DFT results

Q: What does r2SCAN give for KGeTaO5 (Pnna)?
A: The density is 5.01 g/cm³, the energy above competing phases is 8 meV/atom and the cohesive energy is 5.87 eV/atom.

Task: estimate the r2SCANh result for AgPtO3 (Cmcm) (remark: the magnetic order is undecided).
Answer: net moment 0.2 μB/atom